DFT results

Hg4ZnSeTe4 [Cm] | Stillinger-Weber (force field) | average volume per atom 31 Å³ per atom